Computed values

Crystal & Symmetry & Theory & Volume [Å³/atom] \\
\hline
monoclinic ordered Zr$_{0.5}$Ti$_{0.5}$O$_2$ & P2/c & r2SCAN+U & 10.6 \\